We ran MACE-MPA-0 (machine-learned potential) on CrCTe [#31] (under biaxial strain of -1% in the (010) plane) (remark: doubtful: it relaxed to a cell whose proportions differ from the given one's by over 8%) and found that its elastic strain energy is 1.102 meV atom⁻¹ and its ⟨σ_∥⟩ (tension positive) is -1.183 GPa.